SiMe4 adsorbed on bare CoSi2(111), ending in a Si-Co-Si trilayer, adsorbed as the whole molecule, 0.91 per square nanometre
functional: r2SCAN+rVV10
remark: not checked against measurements
adsorption energy E_ads (negative = exothermic): -0.38 eV

CF(ads) on surface-fluorinated α-phase Al₂O₃(0001) with 15.3 bridging F per 100 Å², adsorbed as the whole molecule, 0.73 per square nanometre
functional: r2SCAN+rVV10
remark: not checked against measurements; at best metastable, as a reacted form is lower in r2SCAN+rVV10
adsorption energy E_ads (negative = exothermic): -0.14 eV

Al[CH₃CH(CH₂)CH₃]3 adsorbate on CoAl(110) with mixed Al/Co termination
functional: RPBE//rev-vdW-DF2
remark: the same calculation in rev-vdW-DF2 missed its lab check; some starts fell apart, so it may be short-lived
E_ads (negative if bound): 0.48 eV
formation energy referenced to solid Al and gas-phase CH₄ and H₂: 10.13 eV

MoCl₃ adsorbed on the Si-terminated (101̄1) surface of hexagonal MoSi₂
functional: optB88-vdW//rev-vdW-DF2
remark: the same calculation in rev-vdW-DF2 missed its lab check; the surface itself rearranges; some starts fell apart, so it may be short-lived
E_ads (negative if bound): -3.75 eV
formation energy referenced to solid Mo and gas-phase HCl and H₂: -2.96 eV